First-principles data

vacancy-ordered double perovskite cesium hexabromostannate (space group Fm-3m) by DFT (LDA) -> computed energy gap 1.2 eV
wurtzite Si<sub>0.5</sub>Ge<sub>0.5</sub>, (0001) biaxial strain, ε<sub>∥</sub> = -2.4%, ε<sub>⊥</sub> = 0 by GW (G₀W₀@PBE) -> computed energy gap 0.8 eV [measured: Si0.5Ge0.5 (alloy, amorphous): optical gap 1.45 eV (film, hydrogenated a-Si,Ge:H, about 50 at.% Ge, glow discharge, Tauc plot)]
CsYTe<sub>2</sub> (space group R-3m) by DFT-r2SCAN -> computed energy gap 1.5 eV
Sr<sub>2</sub>ZnN<sub>2</sub> (space group I4/mmm) by vdW-DF-C09 -> computed energy gap 0.7 eV